Relaxed structures from a DFT study of Cr on Si's site at the Si core of the 90° Shockley partial in SiC (F-43m)

They can include metastable forms and reference structures, such as a clean host or a free molecule. Learned potentials proposed many of the starting structures, and made any amorphous part.

The defect in the dipole's cell (C288CrSi287, charge +1, net moment 3 μB), relaxed in r2SCAN:
576
Lattice="15.0888 -15.1411 0.0158 16.9147 15.1411 -0.0209 0 0 12.3218" pbc="T T T"
C 8.44 -7.883 0.016
C 13.822 -7.88 0.007
Si 15.609 -7.257 0.007
C 15.64 -5.363 0.009
C 20.927 -5.386 0.01
Si 22.699 -4.787 0.027
Si 6.59 -4.712 0.01
Si 17.431 -4.74 0.007
C 22.75 -2.902 0.027
C 27.845 -2.912 0.007
C 6.513 -2.825 0.004
C 17.532 -2.848 0.006
Si 8.297 -2.164 0.018
Si 14.018 -2.196 0.005
C 14.275 -0.308 0.012
Si 16.093 0.327 -0.001
C 16.279 2.213 0.005
C 27.274 2.16 0.002
C 11.087 2.366 0.016
Si 18.085 2.843 -0.001
Si 12.84 2.92 0.018
C 18.155 4.732 0.004
C 23.55 4.679 0.029
C 12.874 4.777 0.014
Si 25.353 5.328 0.004
Si 9.349 5.401 0
Si 14.638 5.388 0.009
Si 19.952 5.351 0.006
C 9.343 7.25 0.007
C 19.965 7.248 0.002
C 14.639 7.262 0.01
Si 11.106 7.862 0.026
Si 16.403 7.892 0.002
Si 21.753 7.879 0.006
C 16.363 9.778 -0.004
C 21.724 9.78 -0.006
Si 12.828 10.361 0.007
Si 18.127 10.409 -0.009
C 7.801 -0.348 0.083
Si 10.927 0.539 0.102
Si 23.547 2.753 0.066
C 11.081 9.722 0.052
Si 24.521 -2.322 0.172
C 25.056 -0.498 0.605
C 26.592 -0.49 1.313
Si 8.706 0.521 1.342
C 13.062 -12.933 1.539
Si 14.826 -12.296 1.539
C 14.745 -10.406 1.544
C 20.039 -10.371 1.528
Si 11.133 -9.801 1.549
Si 16.515 -9.776 1.541
C 11.126 -7.878 1.545
C 16.494 -7.888 1.545
C 21.779 -7.882 1.544
Si 12.927 -7.25 1.548
Si 18.266 -7.26 1.543
C 18.291 -5.376 1.546
C 7.545 -5.306 1.547
C 12.955 -5.343 1.549
Si 20.066 -4.758 1.549
Si 9.36 -4.675 1.524
Si 14.765 -4.73 1.549
C 20.145 -2.873 1.544
C 3.821 -2.82 1.549
C 9.407 -2.755 1.481
Si 11.308 -2.156 1.535
Si 16.688 -2.208 1.544
C 22.168 -0.384 1.492
C 16.923 -0.32 1.533
Si 3.482 0.34 1.541
Si 18.758 0.309 1.503
Si 30.184 0.314 1.498
C 3.271 2.225 1.522
C 18.959 2.196 1.533
C 8.462 2.332 1.508
Si 26.274 2.727 1.55
Si 20.797 2.801 1.536
Si 4.992 2.903 1.507
Si 15.432 2.855 1.549
C 15.498 4.739 1.548
C 20.847 4.705 1.544
C 26.246 4.666 1.537
Si 6.702 5.403 1.513
Si 17.279 5.369 1.544
C 22.665 7.247 1.548
C 17.291 7.259 1.542
Si 19.071 7.889 1.54
C 19.038 9.784 1.534
Si 15.463 10.399 1.536
Si 20.816 10.425 1.533
C 15.372 12.284 1.52
Si 17.111 12.931 1.515
C 16.906 14.823 1.494
Si 23.547 -7.288 1.557
Si 7.541 -7.239 1.56
C 23.542 -5.442 1.564
Si 25.29 -4.833 1.629
C 14.863 -2.833 1.552
Si 21.921 -2.274 1.557
Si 26.964 -2.325 1.554
Si 5.598 -2.145 1.556
C 5.315 -0.258 1.573
C 11.692 -0.28 1.582
Si 13.477 0.345 1.561
C 13.65 2.228 1.552
Si 10.214 2.961 1.554
C 10.226 4.802 1.551
Si 22.655 5.323 1.568
Si 11.995 5.392 1.555
C 11.991 7.25 1.563
Si 13.75 7.88 1.551
C 13.714 9.754 1.55
C 25.262 -2.991 1.717
C 24.386 2.106 1.657
Si 23.919 0.231 1.87
Si 8.593 -2.116 3.046
C 9.136 -0.285 2.963
C 29.286 -0.333 3.001
Si 21.338 0.266 3.022
Si 27.406 0.267 2.959
Si 7.575 2.971 3.039
C 15.721 -12.927 3.08
Si 17.471 -12.289 3.082
C 12.054 -10.417 3.087
C 17.401 -10.405 3.083
Si 13.839 -9.781 3.085
Si 19.155 -9.764 3.08
C 8.441 -7.888 3.096
C 13.822 -7.882 3.087
C 19.135 -7.893 3.085
Si 15.609 -7.258 3.087
Si 20.897 -7.275 3.086
Si 10.234 -7.234 3.089
C 15.639 -5.365 3.089
C 20.902 -5.418 3.09
C 10.251 -5.307 3.082
Si 22.668 -4.844 3.097
Si 12.071 -4.702 3.093
Si 17.429 -4.742 3.088
Si 6.647 -4.645 3.09
C 22.673 -3.019 3.093
C 17.525 -2.852 3.086
C 27.848 -2.899 3.101
C 12.148 -2.794 3.103
C 6.644 -2.668 3.082
Si 2.86 -2.202 3.077
Si 14.009 -2.192 3.097
Si 19.321 -2.229 3.082
C 2.618 -0.311 3.062
C 14.262 -0.305 3.115
C 19.539 -0.34 3.061
Si 0.823 0.322 3.056
Si 16.089 0.325 3.089
Si 10.874 0.363 3.133
C 11.026 2.245 3.082
C 16.283 2.211 3.085
C 21.658 2.153 3.098
C 27.25 2.165 3.062
C 5.828 2.356 3.06
Si 18.088 2.839 3.078
Si 29.04 2.821 3.056
Si 12.798 2.866 3.092
C 12.85 4.741 3.092
C 18.159 4.732 3.081
C 23.547 4.678 3.128
C 7.582 4.814 3.054
Si 25.354 5.324 3.086
Si 9.345 5.409 3.085
Si 14.623 5.369 3.088
Si 19.958 5.355 3.084
C 14.629 7.247 3.089
C 9.34 7.258 3.089
C 19.976 7.261 3.08
Si 11.108 7.854 3.108
Si 16.396 7.884 3.082
Si 21.77 7.899 3.084
C 11.09 9.704 3.133
C 16.358 9.77 3.076
C 21.759 9.825 3.072
Si 12.826 10.363 3.095
Si 18.121 10.405 3.071
C 18.022 12.293 3.058
Si 14.465 12.919 3.051
Si 6.005 0.504 3.17
Si 23.536 2.754 3.186
Si 24.354 -2.346 3.269
C 23.841 -0.513 3.734
Si 8.098 0.526 4.251
C 22.301 -0.504 4.407
C 26.737 -0.378 4.544
C 13.045 -12.936 4.619
Si 14.816 -12.301 4.623
C 14.74 -10.409 4.627
C 20.035 -10.368 4.632
Si 11.152 -9.78 4.631
Si 16.511 -9.778 4.627
C 11.137 -7.868 4.629
C 16.49 -7.89 4.629
C 21.779 -7.878 4.628
Si 18.263 -7.264 4.629
Si 23.547 -7.278 4.644
Si 7.541 -7.239 4.635
Si 12.932 -7.245 4.629
C 18.286 -5.383 4.63
C 23.543 -5.426 4.649
C 7.544 -5.307 4.629
C 12.961 -5.342 4.631
Si 20.06 -4.773 4.629
Si 9.354 -4.667 4.633
Si 14.768 -4.73 4.631
C 20.131 -2.898 4.626
C 3.801 -2.837 4.612
C 14.867 -2.837 4.634
C 9.392 -2.738 4.638
Si 21.904 -2.331 4.615
Si 26.959 -2.269 4.631
Si 5.565 -2.151 4.609
Si 16.688 -2.208 4.628
C 5.155 -0.288 4.628
C 16.919 -0.321 4.626
Si 3.411 0.331 4.619
Si 18.734 0.312 4.607
Si 30.155 0.311 4.563
C 3.259 2.224 4.611
C 13.636 2.223 4.633
C 18.947 2.201 4.621
C 8.44 2.329 4.556
Si 15.425 2.849 4.625
Si 20.777 2.815 4.623
Si 26.344 2.806 4.635
Si 4.981 2.906 4.614
Si 10.193 2.911 4.612
C 15.493 4.735 4.627
C 20.84 4.716 4.628
C 26.282 4.71 4.621
C 10.219 4.772 4.619
Si 22.648 5.335 4.648
Si 6.699 5.407 4.604
Si 11.985 5.378 4.633
Si 17.276 5.364 4.622
C 11.987 7.24 4.643
C 17.288 7.253 4.621
C 22.663 7.253 4.628
Si 13.747 7.871 4.63
Si 19.068 7.882 4.619
C 13.714 9.744 4.629
C 19.033 9.776 4.61
Si 15.459 10.397 4.614
Si 20.809 10.415 4.609
C 15.366 12.286 4.598
Si 17.105 12.93 4.593
C 16.889 14.824 4.571
Si 25.3 -4.822 4.687
C 25.277 -2.971 4.741
Si 11.279 -2.151 4.666
C 11.567 -0.266 4.729
Si 13.422 0.346 4.666
C 24.561 2.141 4.74
Si 24.99 0.259 4.952
C 7.796 -0.276 5.911
Si 21.512 0.256 6.05
Si 8.295 -2.122 6.091
C 19.627 -0.343 6.105
C 29.365 -0.337 6.121
Si 6.027 0.344 6.125
Si 27.57 0.265 6.079
C 5.885 2.241 6.128
C 21.69 2.154 6.139
Si 7.592 2.941 6.109
C 7.583 4.793 6.134
Si 18.12 10.404 6.149
C 18.021 12.293 6.136
Si 14.47 12.91 6.14
C 15.72 -12.929 6.166
Si 17.473 -12.292 6.169
C 12.057 -10.411 6.171
C 17.404 -10.405 6.17
Si 13.84 -9.778 6.17
Si 19.16 -9.76 6.173
C 8.441 -7.885 6.176
C 13.822 -7.88 6.17
C 19.143 -7.883 6.172
Si 15.609 -7.257 6.17
Si 20.91 -7.262 6.173
Si 10.234 -7.235 6.172
C 15.64 -5.364 6.172
C 20.927 -5.388 6.174
C 10.256 -5.311 6.169
Si 22.699 -4.787 6.188
Si 6.591 -4.705 6.164
Si 12.076 -4.708 6.176
Si 17.43 -4.74 6.17
C 22.75 -2.902 6.188
C 27.844 -2.913 6.167
C 6.513 -2.814 6.151
C 12.164 -2.808 6.189
C 17.531 -2.849 6.167
Si 2.86 -2.205 6.156
Si 14.015 -2.198 6.178
Si 19.333 -2.226 6.158
C 2.614 -0.316 6.169
C 14.271 -0.312 6.183
Si 0.812 0.319 6.152
Si 16.086 0.325 6.163
C 16.278 2.211 6.165
C 27.273 2.159 6.165
C 11.062 2.334 6.167
Si 18.083 2.841 6.159
Si 23.547 2.753 6.226
Si 29.05 2.831 6.152
Si 12.819 2.9 6.168
C 18.154 4.73 6.164
C 23.55 4.678 6.188
C 12.865 4.764 6.173
Si 19.951 5.35 6.166
Si 25.353 5.327 6.164
Si 9.344 5.398 6.154
Si 14.63 5.38 6.167
C 9.341 7.248 6.163
C 19.964 7.247 6.162
C 14.634 7.255 6.169
Si 11.104 7.86 6.184
Si 16.398 7.887 6.161
Si 21.753 7.879 6.165
C 11.08 9.72 6.211
C 16.358 9.772 6.155
C 21.724 9.78 6.152
Si 12.826 10.36 6.167
Si 24.521 -2.322 6.332
Si 10.851 0.497 6.325
C 25.057 -0.499 6.766
Si 8.689 0.504 7.342
C 26.592 -0.491 7.475
C 8.473 2.34 7.621
C 13.061 -12.934 7.704
Si 14.825 -12.297 7.707
C 14.744 -10.407 7.708
C 20.052 -10.402 7.704
Si 11.132 -9.801 7.713
Si 16.513 -9.777 7.709
C 11.126 -7.878 7.712
C 16.493 -7.888 7.709
C 21.782 -7.897 7.71
Si 12.927 -7.252 7.712
Si 18.266 -7.26 7.711
Si 23.547 -7.293 7.718
Si 7.54 -7.24 7.715
C 18.291 -5.376 7.71
C 23.541 -5.446 7.725
C 7.536 -5.308 7.704
C 12.958 -5.347 7.716
Si 20.066 -4.759 7.713
Si 14.767 -4.732 7.713
Si 9.34 -4.639 7.686
C 20.146 -2.874 7.705
C 3.797 -2.839 7.699
C 14.868 -2.836 7.718
C 9.352 -2.668 7.655
Si 21.922 -2.275 7.718
Si 26.964 -2.326 7.715
Si 5.566 -2.189 7.695
Si 16.692 -2.208 7.706
Si 11.288 -2.146 7.719
C 22.168 -0.385 7.652
C 5.311 -0.3 7.706
C 16.932 -0.32 7.692
Si 3.484 0.326 7.699
Si 13.495 0.347 7.735
Si 18.762 0.308 7.663
Si 30.18 0.313 7.668
C 3.289 2.214 7.689
C 13.649 2.231 7.712
C 18.961 2.196 7.693
Si 26.273 2.726 7.711
Si 20.798 2.8 7.696
Si 5.028 2.86 7.682
Si 15.434 2.856 7.705
Si 10.202 2.977 7.678
C 15.497 4.74 7.707
C 20.846 4.704 7.704
C 26.246 4.667 7.699
C 10.227 4.813 7.705
Si 22.655 5.322 7.727
Si 6.712 5.382 7.688
Si 11.994 5.398 7.709
Si 17.278 5.367 7.703
C 22.663 7.244 7.708
C 11.991 7.254 7.721
C 17.287 7.256 7.702
Si 13.75 7.881 7.71
Si 19.066 7.882 7.7
C 13.713 9.755 7.71
C 19.029 9.775 7.692
Si 15.461 10.398 7.696
Si 20.804 10.408 7.689
C 15.37 12.282 7.682
Si 17.109 12.929 7.678
C 16.898 14.82 7.672
Si 25.29 -4.834 7.789
C 11.7 -0.28 7.785
C 24.386 2.106 7.817
C 25.261 -2.992 7.878
Si 23.919 0.231 8.03
C 8.115 -0.229 9.003
Si 27.405 0.266 9.122
C 15.733 -12.93 9.243
Si 17.487 -12.296 9.244
C 12.053 -10.419 9.248
C 17.407 -10.411 9.246
Si 13.838 -9.782 9.247
Si 19.164 -9.779 9.244
C 13.823 -7.885 9.249
C 19.138 -7.903 9.248
Si 15.609 -7.259 9.249
Si 20.9 -7.284 9.249
Si 10.228 -7.224 9.248
C 10.241 -5.279 9.24
Si 6.606 -4.693 9.244
Si 17.43 -4.741 9.249
C 17.529 -2.851 9.247
C 6.548 -2.786 9.233
Si 2.865 -2.21 9.239
Si 19.323 -2.228 9.243
Si 8.351 -2.097 9.172
C 2.65 -0.319 9.233
C 19.542 -0.339 9.222
C 29.283 -0.334 9.167
Si 0.84 0.32 9.224
Si 16.112 0.326 9.249
Si 21.34 0.266 9.182
Si 6.206 0.376 9.208
C 5.925 2.239 9.215
C 16.286 2.213 9.244
C 27.249 2.165 9.224
C 11.049 2.333 9.234
Si 18.091 2.839 9.238
Si 29.039 2.82 9.218
Si 7.648 2.893 9.213
Si 12.831 2.909 9.242
C 18.158 4.73 9.242
C 7.602 4.768 9.224
Si 19.955 5.349 9.244
Si 25.353 5.325 9.246
Si 9.349 5.406 9.245
Si 14.633 5.382 9.247
C 19.967 7.25 9.24
C 9.341 7.256 9.25
C 14.634 7.256 9.249
Si 16.399 7.888 9.243
Si 21.757 7.882 9.244
C 16.359 9.773 9.237
C 21.733 9.791 9.231
Si 18.121 10.404 9.231
C 18.025 12.293 9.219
Si 14.466 12.919 9.214
C 8.439 -7.885 9.256
C 15.642 -5.367 9.25
C 20.904 -5.424 9.252
Si 22.668 -4.848 9.258
Si 12.071 -4.701 9.254
C 22.673 -3.022 9.254
C 27.848 -2.899 9.263
C 12.146 -2.797 9.265
Si 14.016 -2.192 9.259
C 14.293 -0.304 9.275
Si 11.004 0.515 9.275
C 21.659 2.153 9.259
Si 23.536 2.754 9.347
C 23.547 4.678 9.289
C 12.862 4.768 9.251
Si 11.109 7.856 9.268
C 11.09 9.705 9.293
Si 12.827 10.364 9.257
Si 24.354 -2.347 9.43
C 23.842 -0.514 9.894
C 22.302 -0.505 10.568
C 26.734 -0.378 10.706
C 5.338 -0.297 10.745
Si 30.161 0.311 10.724
C 16.9 14.823 10.732
C 13.048 -12.937 10.778
Si 14.821 -12.302 10.78
C 14.741 -10.41 10.786
C 20.056 -10.4 10.779
Si 11.15 -9.779 10.789
Si 16.512 -9.78 10.784
C 11.136 -7.865 10.784
C 16.491 -7.891 10.788
C 21.785 -7.892 10.789
Si 18.263 -7.264 10.785
Si 23.549 -7.282 10.805
Si 7.54 -7.241 10.797
Si 12.933 -7.246 10.788
C 18.286 -5.382 10.789
C 23.544 -5.429 10.811
C 7.534 -5.308 10.789
C 12.963 -5.345 10.787
Si 20.06 -4.773 10.789
Si 25.3 -4.823 10.848
Si 14.77 -4.731 10.79
Si 9.333 -4.64 10.78
C 20.132 -2.897 10.786
C 3.805 -2.838 10.78
C 14.874 -2.838 10.791
C 9.335 -2.638 10.769
Si 21.904 -2.331 10.776
Si 26.959 -2.27 10.792
Si 5.576 -2.187 10.774
Si 16.694 -2.207 10.788
Si 11.265 -2.15 10.801
C 11.571 -0.252 10.843
C 16.93 -0.32 10.788
Si 3.509 0.327 10.753
Cr 8.833 0.297 10.836
Si 18.741 0.313 10.769
Si 13.481 0.371 10.806
C 3.298 2.215 10.762
C 13.643 2.243 10.79
C 18.948 2.202 10.782
C 8.499 2.301 10.76
Si 20.778 2.815 10.784
Si 26.343 2.807 10.796
Si 5.036 2.861 10.757
Si 15.438 2.86 10.785
Si 10.205 2.952 10.793
C 15.499 4.743 10.787
C 20.839 4.715 10.789
C 26.281 4.712 10.781
C 10.234 4.801 10.785
Si 22.648 5.334 10.81
Si 6.717 5.384 10.762
Si 11.997 5.396 10.797
Si 17.281 5.368 10.783
C 11.993 7.252 10.806
C 17.289 7.256 10.782
C 22.66 7.251 10.79
Si 13.753 7.88 10.792
Si 19.068 7.882 10.781
C 13.718 9.75 10.79
C 19.032 9.776 10.773
Si 15.463 10.401 10.776
Si 20.808 10.409 10.771
C 15.371 12.289 10.76
Si 17.112 12.931 10.756
C 25.277 -2.972 10.902
C 24.56 2.141 10.902
Si 24.989 0.259 11.114
Si 21.512 0.257 12.212
Si 27.571 0.265 12.238
C 15.729 -12.929 12.317
Si 17.482 -12.294 12.315
C 12.057 -10.411 12.329
C 17.408 -10.406 12.32
Si 13.841 -9.778 12.328
Si 19.163 -9.761 12.313
C 19.144 -7.883 12.322
Si 20.91 -7.261 12.326
Si 10.233 -7.235 12.322
C 10.254 -5.307 12.307
Si 12.077 -4.708 12.324
C 12.165 -2.805 12.319
Si 2.88 -2.202 12.322
Si 19.334 -2.225 12.319
C 2.671 -0.31 12.304
C 19.628 -0.342 12.269
C 29.366 -0.337 12.279
Si 0.84 0.321 12.297
Si 6.086 0.368 12.312
C 5.902 2.248 12.308
C 21.69 2.154 12.301
Si 29.05 2.831 12.31
Si 7.618 2.92 12.272
C 7.593 4.783 12.305
C 18.034 12.3 12.301
Si 14.472 12.911 12.301
